Simulation summary

CrZr2N in P-3m1, trigonal; rMGGAC; calculated energy gap: 0.0 eV
BiMgLi in R-3m, rhombohedral; AM05; hole effective mass (harmonic mean over directions): 0.134 m_0
Pt2ReTi3 in P4/mmm, tetragonal; r²SCAN+rVV10; density of states within about 0.2 eV of the Fermi energy: 0.854 states/eV per atom
NbTi3Zr4Ge4 in I-42m, tetragonal; r²SCAN+SOC; V/N: 18 Å^3/atom
AlCuCoTi in Pmm2, orthorhombic; DFT (PBEsol) (remark: without LO-TO splitting); highest Γ-point phonon frequency: 358 cm-1
Al3Pt in P63/mmc, hexagonal; DFT-LDA; density of states within about 0.2 eV of the Fermi energy: 0.466 states/eV per atom
MgCd2SeTe2 in Cm, monoclinic; DFT (PBEsol) (remark: doubtful); average high-frequency dielectric constant: 7.265; lattice thermal conductivity (κxx + κyy + κzz)/3 at room temperature: 4.042 W/m-K; isotopically pure lattice thermal conductivity κ_pure at room temperature, averaged over x, y and z: 4.101 W/m-K; static refractive index n(0) averaged over directions: 2.695
α-Ge3N4, biaxially strained by +3.6% in the (11-20) plane, cell otherwise fixed; PET-OMat-S (machine-learned potential); strain energy per atom: 38.19 meV per atom; avg. in-plane stress (+ = tension): 12.37 GPa
W2MoTa3B6 in C2, monoclinic; DFT (PBEsol); longitudinal wave speed cL in a polycrystal: 6.596 km s⁻¹; polycrystalline shear wave velocity: 3.887 km s⁻¹; Debye temperature derived from elastic moduli: 583.0 K
SrGa4O7 in C2/c, +0.75% uniaxial strain along [010]; DFT (r2SCAN); total (electronic + ionic) dielectric constant: 10
L12 Au3Pt; DFT-LDA (remark: without LO-TO splitting); highest Γ-point phonon frequency: 169 cm-1
In3NAs2 in P3m1, trigonal; DFT (r2SCAN); V/N: 24 Å^3/atom